Computed values

Th diffusion along the Ir Σ5(001) twist GB (fcc); PBEsol (remark: the same calculation in r2SCAN missed its lab check); [310] diffusion activation energy, migration plus any defect formation 4.65 eV; [-130] diffusion activation energy, migration plus any defect formation 4.65 eV; activation energy in the easiest direction minus the bulk value 1.27 eV; ΔQ + E_seg for the direction of lowest activation energy, with ΔQ = Q_gb − Q_bulk -2.18 eV